crystal & symmetry & functional & effective longitudinal optical phonon frequency [meV] \\
\hline
monoclinic HfO$_2$ & P2$_1$/c & DFT-r2SCAN & 80 \\
AlSbSe3 & Cmc21 & r²SCAN+rVV10 and r²SCAN & 21 \\
Cu3PS4 & Pmn21 & DFT-r2SCAN & 44 \\
CsH$_3$PO$_3$F & P2$_1$/c & r²SCAN+rVV10 and r²SCAN & 47 \\
La$_3$AuSiSe$_7$ & P6$_3$ & r²SCAN+rVV10 and r²SCAN & 23 \\
SnGeO4 & Cmmm & DFT-r2SCAN & 77 \\
strontium tantalum oxide (Sr$_2$Ta$_2$O$_7$) & Fd-3m & DFT-r2SCAN & 73 \\
half-Heusler VRuSb & F-43m & DFT-r2SCAN & 37 \\
Ca$_2$NH & Fd-3m & DFT-r2SCAN & 84 \\
Er$_2$O$_2$S & P-3m1 & DFT-r2SCAN & 58 \\
strontium tin selenide (SrSn$_3$Se$_4$) & Pm & r²SCAN+rVV10 and r²SCAN & 19 \\
LaYTeO6 & P-31c & DFT-r2SCAN & 51 \\
barium bismuth oxide (Ba$_4$Bi$_2$O) & I4mm & r²SCAN+rVV10 and r²SCAN & 19 \\
iridium phosphide (IrP$_2$) & P2$_1$/c & DFT-r2SCAN & 46 \\
CuGeON & Pmc2$_1$ & DFT-r2SCAN & 61 \\
CaWON$_2$ & P1 & DFT-r2SCAN & 69 \\
indium selenide (InSe$_3$) & P1 & r²SCAN+rVV10 and r²SCAN & 15 \\
KNiPS$_4$ & P4$_2$/mnm & r²SCAN+rVV10 and r²SCAN & 27 \\
IrPS & P2$_1$3 & DFT-r2SCAN & 49 \\
AgHgPS$_4$ & Pc & DFT-r2SCAN & 20 \\
Bi4SeS5 & C2/m & r²SCAN+rVV10 and r²SCAN & 23 \\
monoclinic K$_3$Co(CN)$_6$ & - & DFT-r2SCAN & 19 \\
Sb2Se2S & R3m & r²SCAN+rVV10 and r²SCAN & 22 \\
silver copper tantalum sulfide (AgCu$_2$TaS$_4$) & P-42m & DFT-r2SCAN & 34 \\